- amorphous multicomponent oxide with In, Ga and Zn cations in a mole ratio of 10:1:1, In atom (with a share of the trapped electrons; neighbours O at 2.11, 2.11, 2.14 and 2.33 Å; nearest metal In at 3.01 Å; 2.08 Å from the defect) at an O vacancy (charge 0; the missing O was bonded to 4 In; nearest metals In at 1.9 Å, In at 2.1 Å, In at 2.3 Å, In at 2.3 Å and In at 3.4 Å): HSE06 on r2SCAN geometries (remark: such values missed their lab check, which had only other elements; a learned potential made the glass) ¹¹⁵In NMR quadrupolar coupling parameter C_Q 209 MHz, quadrupole asymmetry parameter η 0.34